Simulation summary

With DFT (r2SCAN), we obtain for Si substituting for Ga in Ca5GaGe2 (space group I4/mcm) (1 in 4) a substitution energy E_sub of -0.34 eV.